Compound	Symmetry	Theory	Calculated band gap Eg [eV]	experimental value
CdI2	R-3m	RS-DDH+SOC	3.1	CdI2 (phase not stated): band gap 3.5 eV